First-principles data

formula, symmetry, functional, ΔH_mix relative to Hg3Se2Te (P31m) and Zn3Se2Te (P31m) [meV/atom]
monoclinic Zn3Hg3Se4Te2, Cm, GGA-PBEsol, 15.51